La4Ti3O12 in R-3, +2.4% biaxial strain in the (11-20) plane, other dimensions held by DFT (r2SCAN) => strain-induced change in total energy 15.32 meV/atom, average in-plane stress (σxx + σyy)/2 (tensile > 0) 7.753 GPa
LaYMo2N6 in Pm, uniaxial ε_[001] = +2.4%, ε⊥ = 0 by DFT-PBEsol => strain-induced change in total energy 4.474 meV/atom, uniaxial stress (tension positive) 3.718 GPa
ordered Cd0.6Zn0.4Se0.6S0.2Te0.2 in Cm, +2% strain applied along the [010] axis by Stillinger-Weber (force field) => strain-induced change in total energy 2.590 meV/atom, uniaxial stress (tension positive) 1.576 GPa
ordered Mg0.5Zn0.25Cd0.25Te in Pm, (001) in-plane biaxial strain of +1.2% by DFT-PBEsol => strain-induced change in total energy 1.747 meV/atom, average in-plane stress (σxx + σyy)/2 (tensile > 0) 0.725 GPa
B2PAs in Pmc21, +2.4% biaxial strain in the (001) plane, other dimensions held by PET-OMat-S (machine-learned potential) => strain-induced change in total energy 17.09 meV/atom, average in-plane stress (σxx + σyy)/2 (tensile > 0) 8.439 GPa
ordered Ge0.25Si0.75 in R3m, +1.6% biaxial strain in (0001), no Poisson relaxation by Tersoff (force field) => strain-induced change in total energy 7.330 meV/atom, average in-plane stress (σxx + σyy)/2 (tensile > 0) 3.439 GPa
SrHfO3 in R-3, (0001) in-plane biaxial strain of +2% by DFT (r2SCAN) => strain-induced change in total energy 11.03 meV/atom, average in-plane stress (σxx + σyy)/2 (tensile > 0) 5.887 GPa
ordered Sc0.75In0.25N in P4/mmm, +1.5% strain applied along the [001] axis by DFT (r2SCAN) => strain-induced change in total energy 2.153 meV/atom, uniaxial stress (tension positive) 4.075 GPa
MgCd5S6 in Cm, (010) in-plane biaxial strain of -2.4% by r2SCAN+rVV10 => strain-induced change in total energy 7.520 meV/atom, average in-plane stress (σxx + σyy)/2 (tensile > 0) -2.000 GPa
zinc-blende AlP in F-43m, -0.5% biaxial strain in the (110) plane by DFT-PBEsol => strain-induced change in total energy 0.567 meV/atom, average in-plane stress (σxx + σyy)/2 (tensile > 0) -0.877 GPa
GaAlS2Se in Cm, +1% biaxial strain in the (100) plane by rVV10 => strain-induced change in total energy 1.280 meV/atom, average in-plane stress (σxx + σyy)/2 (tensile > 0) 0.863 GPa
R-Nb2O5 in C2/m, +2% uniaxial strain along [010] by TM => strain-induced change in total energy 3.504 meV/atom, uniaxial stress (tension positive) 4.180 GPa
Rb2TeO2F4 in I4/m, -1.6% strain applied along the [001] axis by DFT (LDA) => strain-induced change in total energy 1.395 meV/atom, uniaxial stress (tension positive) -0.294 GPa
B-V2O5 in C2/c, +3% biaxial strain in the (010) plane by PET-OMat-S (machine-learned potential) => strain-induced change in total energy 13.70 meV/atom, average in-plane stress (σxx + σyy)/2 (tensile > 0) 6.682 GPa
BaNiF6 in R-3m, +1% strain applied along the [1-100] axis by optB88-vdW => strain-induced change in total energy 0.301 meV/atom, uniaxial stress (tension positive) 0.709 GPa
HZnOF in Pnma, +1.5% shear strain between [100] and [010] by DFT (r2SCAN) => strain-induced change in total energy 0.235 meV/atom, σ_shear 0.537 GPa
InPS3Se in P1, -1.5% strain applied along the [001] axis by DFT (r2SCAN) => strain-induced change in total energy 0.736 meV/atom, uniaxial stress (tension positive) -0.584 GPa
GeC in R-3m, -1.5% biaxial strain in the (10-10) plane by PET-OMat-S (machine-learned potential) => strain-induced change in total energy 7.477 meV/atom, average in-plane stress (σxx + σyy)/2 (tensile > 0) -6.443 GPa
ZnMoN2 in P63/mmc, (0001) in-plane biaxial strain of +0.5% by DFT (r2SCAN) => strain-induced change in total energy 0.988 meV/atom, average in-plane stress (σxx + σyy)/2 (tensile > 0) 3.337 GPa
Ge2N2O in Cmc21, uniaxial ε_[010] = +2%, ε⊥ = 0 by PET-MAD-S 1.6 (machine-learned potential) => strain-induced change in total energy 2.437 meV/atom, uniaxial stress (tension positive) 2.673 GPa
ordered Ge0.625Si0.375 in Cm, (010) in-plane biaxial strain of +1% by DFT-PBEsol => strain-induced change in total energy 2.377 meV/atom, average in-plane stress (σxx + σyy)/2 (tensile > 0) 1.739 GPa
cinnabar HgTe, (11-20) in-plane biaxial strain of -1% by DFT-PBEsol => strain-induced change in total energy 1.129 meV/atom, average in-plane stress (σxx + σyy)/2 (tensile > 0) -0.613 GPa
Cd5ZnSeS3Te2 in Cm, -3% biaxial strain in (010), no Poisson relaxation by DFT-PBEsol => strain-induced change in total energy 19.31 meV/atom, average in-plane stress (σxx + σyy)/2 (tensile > 0) -3.994 GPa
cubic BAs, -1% strain applied along the [001] axis by SCAN+rVV10 => strain-induced change in total energy 1.164 meV/atom, uniaxial stress (tension positive) -2.659 GPa